Computed values

Si-O scission by H₃PO₄(aq) in SiF₃-OAl(OH)₂(H₂O) (Al silicate cluster), microsolvated by 3 extra waters, 1 mol/L etchant, associative route by ωB97M-V/SMD//B3LYP-D4 (remark: this method missed its lab check; the change with temperature is unreliable; the metal has fewer neighbors than in many solids, so may react far more easily than its film; the metal may hold too few waters; forms with a further bridge, which can be much lower, were left out) => largest free energy barrier at 80 °C measured from the reactants or any preceding minimum 42.5 kJ/mol, log10(k_Eyring/s⁻¹) per bond at 80 °C with 1 mol/L etchant 6.6, largest free energy barrier at 160 °C measured from the reactants or any preceding minimum 42.6 kJ/mol, log10(k_Eyring/s⁻¹) per bond at 160 °C with 1 mol/L etchant 7.8
SnF4(001), reaction Sn* + 4 F* + 2 PEt3(g) → Sn vacancy + SnF4(PEt3)2(g) at a top Sn atom (originally bonded to 6 F), 1.65 nm² cell by r2SCAN+rVV10 (remark: not checked against measurements) => energy of the overall reaction per atom removed 1.50 eV
reaction Cu(hfac)(cod)* → Cu(cyclo[CCH₂CH₂CHCHCH₂CH₂CH])(hfac)* + H* on Al-terminated θ-CuAl₂(001) precovered with 1.6 CH₃CH(CH₂)CH₃ per nm², 1.83 nm² cell, cod: 1,5-cyclooctadiene, hfac: hexafluoroacetylacetonate by harmonic transition-state theory on RPBE//rev-vdW-DF2 (remark: the surface itself rearranges; an adsorbed state may be short-lived; it may split as it lands; the layer has a lower arrangement that the search missed; the barrier may be too high, as the path starts above the reactants' lowest state; the barrier may be too low, as DFT didn't follow the whole path; may be too fast, as any rise to the separated fragments isn't counted) => log10(kf/s⁻¹) at 200 °C 4.8, log10(kf/s⁻¹) at 300 °C 6.2, log10(kf/s⁻¹) at 400 °C 7.2
ordered Mg₀.₅Zn₀.₅Se (space group P4̄m2, tetragonal), Ru_Zn, ordered alloy by DD-RSH-CAM => dNN(Ru–Se) at q = +2 2.35 angstrom, displacement of Ru from the lattice site in charge state +2 0.01 angstrom, dNN(Ru–Se) at q = +1 2.52 angstrom, displacement of Ru from the lattice site in charge state +1 0.01 angstrom, dNN(Ru–Se) at q = 0 2.56 angstrom, displacement of Ru from the lattice site in charge state 0 0.00 angstrom
polar o-phase (Pca21) ZrO₂ (001) film with 6 layers of metal ions and vacuum on both sides, polar c axis, 1×2 cell, 2 OH⁻ on the P+ face, 2 H⁺ on the P− face and 1 Sn_Zr per 53 Å², Sn in the P+ surface cation layer by LDA on r2SCAN+rVV10 geometries (remark: the same calculation in r2SCAN+rVV10 missed its lab check) => segregation energy from the film's middle (negative if favorable) -0.513 eV per Sn
A-type La₂O₃, C_O, M_tot = 0 μ_B at q = +4, M_tot = 1 μ_B at q = +3, metastable state at q = +4 by DD-r2SCAN + one-dimensional multiphonon theory with HSE06 coupling (remark: one charge is never the lowest (negative U); from an extrapolated curve; other routes probably dominate; such values missed their lab check badly, and real capture can be far faster) => electron trapping cross-section at room temperature, direct multiphonon mechanism, trap charge +4 before capture 3.7e-21 cm²
Si(100)-(2×1) with a monolayer of hydrogen (one H on every dimerized Si), reaction Si-H* + Ga(NMe2)3 → Si-Ga(NMe2)2* + HNMe2 (ligand exchange on a hydrogen-ended surface), 1.18 nm² supercell by rev-vdW-DF2//r2SCAN+rVV10 (remark: not checked against measurements) => reactant adsorption energy (negative if bound) -0.68 eV, reaction energy after byproduct desorption, relative to the separated reactants -0.75 eV, pre-desorption reaction energy E_rxn (vs. separated reactants) -1.62 eV, desorption energy of the gaseous byproduct 0.87 eV
In-Ga-Zn oxide (amorphous, 2:1:2 metal atomic ratio), In atom (bonded to 6 O; to 5 O without the defect; 3.92 Å from the defect) at an O vacancy (charge 0; the missing O was bonded to 2 In and 1 Zn; nearest metals In at 1.9 Å, Zn at 2.3 Å, Zn at 2.6 Å, In at 2.7 Å and Zn at 3.2 Å) by r2SCAN (remark: such values missed their lab check, which had only other elements; a learned potential made the glass; it may ionize in a larger cell) => ¹¹⁵In quadrupolar coupling constant C_Q 205 MHz, asymmetry parameter of the nuclear quadrupole interaction 0.54
clean TiN(100), C atom (bonded to 3 H and C; one of 4 alike) of intact adsorbed Si(OEt)4, coverage 0.86 × 10¹⁴ cm⁻² by r2SCAN ΔSCF on r2SCAN+rVV10 geometries (remark: its lab check passed, but had no case like this; the hole is probably overscreened in this small cell) => C 1s core-level binding energy (CLBE, Fermi-level reference, aligned to one measured peak) 286.24 eV
reaction MoBr* + H* → Mo* + HBr* on Mo/Si-terminated tetragonal MoSi2(110) by r2SCAN+rVV10//rev-vdW-DF2 (remark: the same calculation in rev-vdW-DF2 missed its lab check; a lower path, on which other bonds change too, may exist) => activation energy Ea (reference: reactants adsorbed separately) 2.24 eV
α-Al2O3 (space group R-3c), Ga on Al's site next to La on Al's site, charge +2, spin 1, about C1 symmetry, nucleus: La with 10 O at 2.14 to 3.01 Å, part of the defect, 4.19 Å from the atom with the most spin by r2SCAN on HSE06 geometries (remark: the isotropic part lacks core polarization) => ¹³⁹La Fermi contact hyperfine coupling 57.4 MHz, axial component T of the ¹³⁹La A-tensor (A∥ = a_iso + 2T) 22.2 MHz
isolated slab of 6 cation layers cleaved from bulk rutile GeO₂ (P42/mnm) along the (100) plane, 5 adsorbed H₂O per face in a 2×2 cell (51 Å²) by LDA on r2SCAN+rVV10 geometries (remark: not checked against measurements) => energy with respect to bulk rutile (P42/mnm) and gas-phase H₂O at 0 K -254.2 meV per cation
amorphous In-Ga-Zn oxide (In:Ga:Zn = 10:1:1), In atom (bonded to 5 O; 2.89 Å from the defect) (the higher in shift of 2 such) at interstitial H (charge -1; as H on metal; nearest metals In at 1.8 Å, Ga at 2.3 Å, In at 2.9 Å, In at 2.9 Å and In at 3.7 Å) by r2SCAN (remark: not checked against measurements; a learned potential made the glass; usually not the lowest form at this charge; without the cell's charged background, about 0.2 eV higher per unit of positive charge; with the core hole its sign may differ) => In 1s binding energy shift in the initial-state approximation, relative to the In mean in the pristine film 0.32 eV, In 1s binding energy shift without final-state effects, relative to the same atom in the absence of the defect -0.24 eV
GaSb, Va_Ga, total magnetization (μB): 1 for q = -2, 0 for q = -3 by r2SCAN (remark: depends on the cell's size; this method missed its lab check) => trap level Et − Ev (−2/−3) 0.36 eV, trap depth Ec − Et (−2/−3) 0.07 eV
the gas-phase dissociation Y(NH2)(OiPr)2 → Y(OiPr)2 + NH2 by PBE0-D3(BJ)//ωB97X-D3(BJ) (remark: not checked against measurements) => bond dissociation energy at 0 K 3.85 eV
CdTe (space group F4̄3m, cubic), Na interstitial at the Te-terminated core of the Frank partial dislocation of interstitial character, 1/3⟨111⟩ partial dislocation, line along ⟨110⟩, fault in the (111) plane, core configuration of lowest energy found, periodic images of the defect 18.5 Å apart along the line by r2SCAN => nearest-neighbor distance of Na at the dislocation core, charge state +1 3.11 angstrom, Löwdin charge on Na at the dislocation core in charge state +1 0.64 e, distance of the lowest-energy site from the dislocation core centre, charge state +1 0.3 angstrom, excess Voronoi volume of its most stable site in the clean dislocation core, for charge state +1 6.9 %
Bi (112̄0) (space group R3̄m, rhombohedral), A7 structure, 15.9 Å slab, with a stepped cut in a cell of 7.85 × 8.69 Å at 108°, for the Bi atom 1.73 Å below the outermost atom by r2SCAN (remark: may depend on the slab's thickness) => Bader charge -0.01 e, closest Bi–Bi separation 3.012 angstrom
(0001) face of 4H-SiC fully covered with OH, one on each surface Si atom, ordered monolayer of the aminosilane C16H21NSi (O-H* + R-SiMe2(NMe2) → O-SiMe2R* + HNMe2, R = biphenyl-4-yl), 2.44 × 10¹⁴ molecules/cm², 1 per cell by rev-vdW-DF2 (remark: this kind of calculation missed its lab check; on the hexagonally stacked one of this polytype's two terraces) => SAM thickness (uncoated surface's top atom to molecules' top atom, H atoms excluded) 7.3 angstrom
monoclinic ZrO₂, Va_O–Sr_Zr pair, charge -1, spin 1/2, on the O site with 3 Zr at a mean 2.09 Å, about C1 symmetry, nucleus: Zr with 6 O at 2.07 to 2.18 Å, with the most spin by DD-PBE0 on HSE06 geometries (remark: not checked against measurements) => quadrupole interaction constant eQV_zz/h for zirconium-91 -55.6 MHz
MgZnO₂ (Pmc21) with 12.5% of the Zn sites occupied by Zr (2.6×10²¹ cm⁻³), long-range-ordered alloy, regularly spaced neutral dopants, constrained to the pristine r2SCAN cell, no SO coupling by HSE06 on r2SCAN geometries (remark: not checked against measurements; the host is distorted throughout the cell; the valence band edge is ill-defined) => center of the conduction-band Zr d level relative to the valence band edge 6.83 eV, Zr d-band minimum in the conduction band (relative to EV) 6.00 eV, high-energy edge of the zirconium d level in the conduction band, measured from the top of the valence band 7.67 eV, Zr d-level occupancy (level in the CB) 0.0 %, projection of the conduction-band Zr d level onto the Zr atom 57 %
2H-MoS₂ (space group P6₃/mmc, hexagonal), W_Mo–O_S pair, 2H polytype, at the measured lattice, charge 0, atom: O with 1 W at 2.05 Å and 2 Mo at 2.08 Å, part of the defect by PBEsol ΔSCF on r2SCAN geometries (remark: such values missed their lab check) => O 1s core-level binding energy shift relative to substitutional O on the S site in charge state 0 0.11 eV
In-Ga-O in the amorphous phase (In:Ga at. ratio 2:1), O atom (neighbours In at 2.05 Å (which has 5 O), In at 2.06 Å (5 O), In at 2.16 Å (6 O); 2.6 Å from the defect) at an O vacancy (charge +2; the missing O was bonded to 4 In; nearest metals In at 2.3 Å, In at 2.4 Å, In at 2.5 Å, In at 2.8 Å and In at 3.0 Å), broadened by 1 eV, energy scale aligned to the experimental peak of ZnO by r2SCAN with a full core hole (remark: such values missed their lab check; a learned potential made the glass) => oxygen K-edge XAS onset (0.25 Mb cross-section threshold) 531.22 eV, centroid energy of the O K-edge absorption spectrum between 528 and 548 eV 538.44 eV, 1st peak energy in O K-XANES (of 4 peaks) 532.4 eV, O K-edge absorption peak energy (2nd of 4 peaks) 536.1 eV, O K-edge XANES peak position (peak 3 of 4) 540.8 eV, 4th peak energy in O K-XANES (of 4 peaks) 545.2 eV
reaction Hacac* → acac* + H* on Al-terminated Ni2Al3(10-11), Hacac: acetylacetone (enol), acac: acetylacetonate by optB88-vdW//rev-vdW-DF2 (remark: not checked against measurements) => ΔrE for separately adsorbed species -0.91 eV
fluorine transfer from adsorbed HfF₄ to the Si-terminated HfSi(210) surface (b < c < a setting) to form adsorbed HfF₃ by optB88-vdW//rev-vdW-DF2 (remark: this method puts whole depositions too far uphill) => ΔrE for separately adsorbed species 0.43 eV